Compound, Symmetry, Case, Theory, Remark, Result
V_O near the SiO2/Si(111) interface, -, "5.6 Å into the amorphous SiO2 from interface 2, at a site bonded to 2 Si", HSE06, one site in one model; one charge is only metastable; this method missed its lab check; includes rebonding, "total mass-weighted displacement, +1/0 13.4 amu^½ Å"
Ge-I, -, "vacancy (v_Ge), net spin 0 μB at charge 0 and 1 μB at charge -1", HISS, the spin is unsure, offset ΔQ of the potential energy curve minima for charge states 0 and -1 2.84 amu^½ Å; ΔR_max between charge states 0 and -1 0.12 Å
HfZrO4, Pc, "vacancy of O, on the O site with 2 Hf + 2 Zr neighbours at a mean 2.19 Å, net spin 1 μB at charge +1 and 0 μB at charge 0, in a metastable form at charge +1", DD-r2SCAN, -, offset ΔQ of the potential energy curve minima for charge states +1 and 0 2.79 amu^½ Å; ΔR_max between charge states +1 and 0 0.11 Å
InGaZnO4, P2/m, "Tc on Ga's site, with its cations ordered, net spin 3 μB at charge +1 and 4 μB at charge 0", DD-r2SCAN, -, offset ΔQ of the potential energy curve minima for charge states +1 and 0 3.04 amu^½ Å; ΔR_max between charge states +1 and 0 0.29 Å
monoclinic HfO2, -, "S substituting for O (S_O), on the O site with 3 Hf neighbours at a mean 2.08 Å, net spin 1 μB at charge +1 and 0 μB at charge 0", r2SCAN, it has rearranged away from the named sites; one charge is never the lowest (negative U), offset ΔQ of the potential energy curve minima for charge states +1 and 0 2.74 amu^½ Å; ΔR_max between charge states +1 and 0 0.32 Å
interstitial O near the interface of amorphous HfO2 on amorphous In3GaZn2O8, -, "1.0 Å into the amorphous HfO2 from interface 1, bonded to 1 In + 2 O at charge +2, bonded to 1 Hf + 1 In + 1 Zn at charge -2", HSE06, one site in one model; one charge is only metastable; the glass itself may hold the carrier; this method missed its lab check; includes rebonding, "total mass-weighted displacement, +2/+1 14.7 amu^½ Å"
α-quartz SiO2, "P3221, #154", "Au interstitial (Au_i), net spin 0 μB at charge +1 and 1 μB at charge 0", HISS, one charge is never the lowest (negative U), offset ΔQ of the potential energy curve minima for charge states +1 and 0 7.48 amu^½ Å; ΔR_max between charge states +1 and 0 0.44 Å
monoclinic ZrO2, -, "F interstitial (F_i), net spin 2 μB at charge +1 and 1 μB at charge 0, in a metastable form at charge +1", DD-r2SCAN, the same atoms are lower as another defect, offset ΔQ of the potential energy curve minima for charge states +1 and 0 2.54 amu^½ Å; ΔR_max between charge states +1 and 0 0.15 Å
wurtzite GaN, "P63mc, #186", "Ni substituting for Ga (Ni_Ga), net spin 3 μB at charge 0 and 2 μB at charge -1", r2SCAN, -, offset ΔQ of the potential energy curve minima for charge states 0 and -1 1.07 amu^½ Å; ΔR_max between charge states 0 and -1 0.13 Å
beta-Ga2O3, -, "C substituting for O (C_O), on the O site with 3 Ga neighbours at a mean 1.87 Å, net spin 1 μB at charge +5 and 0 μB at charge +4", r2SCAN, it has rearranged away from the named sites; the same atoms are lower as another defect; an unsure charge correction; one charge would lose its carrier to a band, offset ΔQ of the potential energy curve minima for charge states +5 and +4 10.18 amu^½ Å; ΔR_max between charge states +5 and +4 1.08 Å
CuAu-type In0.5Ga0.5As, -, "Ir substituting for Ga (Ir_Ga), net spin 1 μB at charge +1 and 2 μB at charge 0", r2SCAN, the spin is unsure; one charge would lose its carrier to a band, offset ΔQ of the potential energy curve minima for charge states +1 and 0 2.60 amu^½ Å; ΔR_max between charge states +1 and 0 0.10 Å
beta-Si3N4, "P63/m, #176", "Pt substituting for Si (Pt_Si), net spin 1 μB at charge -1 and 0 μB at charge -2", DD-r2SCAN, the spin is unsure, offset ΔQ of the potential energy curve minima for charge states -1 and -2 3.21 amu^½ Å; ΔR_max between charge states -1 and -2 0.20 Å
C, Fd-3m, "Fe on C's site, net spin 1 μB at charge +1 and 0 μB at charge 0", HISS, -, offset ΔQ of the potential energy curve minima for charge states +1 and 0 0.19 amu^½ Å; ΔR_max between charge states +1 and 0 0.02 Å
4H-SiC, "P63mc, #186", "Rh interstitial (Rh_i), net spin 1 μB at charge 0 and 0 μB at charge -1", HSE06, -, offset ΔQ of the potential energy curve minima for charge states 0 and -1 3.80 amu^½ Å; ΔR_max between charge states 0 and -1 0.37 Å
zinc blende GaAs, "F-43m, #216", "Pt substituting for Ga (Pt_Ga), net spin 1 μB at charge 0 and 0 μB at charge -1", HSE06, the spin is unsure, offset ΔQ of the potential energy curve minima for charge states 0 and -1 3.99 amu^½ Å; ΔR_max between charge states 0 and -1 0.18 Å
O_i point defect near the interface of a-Al2O3 on a-InGaZn4O7, -, "5.4 Å into the amorphous Al2O3 from interface 2, bonded to 1 O at charge +2, bonded to 4 Al at charge -2", HSE06, one site in one model; one charge is only metastable; the glass itself may hold the carrier; the defect moves or rebonds away from this site; its depth differs with its charge; this method missed its lab check; includes rebonding, "total mass-weighted displacement, 0/-1 18.8 amu^½ Å"
tetragonal HfSiO4, "I41/amd, #141", "Hf vacancy defect (v_Hf), net spin 0 μB at charge -2 and 1 μB at charge -3", HSE06, one charge is never the lowest (negative U), offset ΔQ of the potential energy curve minima for charge states -2 and -3 6.16 amu^½ Å; ΔR_max between charge states -2 and -3 0.85 Å
cubic GaP, -, "W substituting for Ga (W_Ga), net spin 2 μB at charge +1 and 1 μB at charge 0", HISS, -, offset ΔQ of the potential energy curve minima for charge states +1 and 0 1.02 amu^½ Å; ΔR_max between charge states +1 and 0 0.03 Å
O_i point defect near the interface of a-Al2O3 on a-InGaZnO4, -, "2.3 Å into the amorphous Al2O3 from interface 1, bonded to 1 Al + 1 In + 1 O at charge +1, bonded to 2 Al + 1 In at charge -2", HSE06, one site in one model; a metastable level; the glass itself may hold the carrier; includes a wider rearrangement of the stack; the defect moves or rebonds away from this site; not converged with the cell's size; this method missed its lab check; includes rebonding, "total mass-weighted displacement, 0/-1 5.8 amu^½ Å"
α-Al2O3, R-3c, "Br on O's site, net spin 1 μB at charge +2 and 0 μB at charge +1, in a metastable form at charge +2", HISS, one charge is never the lowest (negative U), offset ΔQ of the potential energy curve minima for charge states +2 and +1 6.09 amu^½ Å; ΔR_max between charge states +2 and +1 0.75 Å
an O vacancy near the interface of amorphous Al2O3 on amorphous In3GaZn2O8, -, "6.7 Å into the amorphous In3GaZn2O8 from interface 2, at a site bonded to 4 In", HSE06, one site in one model; one charge is only metastable; the glass itself may hold the carrier; the defect moves or rebonds away from this site; not converged with the cell's size; a lower structure may be missing; this method missed its lab check; includes rebonding, "total mass-weighted displacement, +2/0 32.1 amu^½ Å"
diamond cubic Si, "Fd-3m, #227", "Ta interstitial (Ta_i), net spin 2 μB at charge +1 and 1 μB at charge 0", DD-r2SCAN, the spin is unsure, offset ΔQ of the potential energy curve minima for charge states +1 and 0 1.07 amu^½ Å; ΔR_max between charge states +1 and 0 0.07 Å
an O vacancy near the interface of amorphous HfO2 on amorphous InGaZn4O7, -, "5.5 Å into the amorphous InGaZn4O7 from interface 1, at a site bonded to 1 In + 3 Zn", HSE06, one site in one model; the glass itself may hold the carrier; a nearby site is lower; a lower state of another sort isn't counted; not converged with the cell's size; a lower structure may be missing; this method missed its lab check; includes rebonding, "total mass-weighted displacement, +2/0 21.3 amu^½ Å"
C vacancy near the interface of SiO2 on 4H-SiC(11-20), -, "3.8 Å into the 4H-SiC from interface 1, at a site bonded to 4 Si", HSE06, one site in one model; this method missed its lab check; includes rebonding, "total mass-weighted displacement, 0/-2 5.6 amu^½ Å"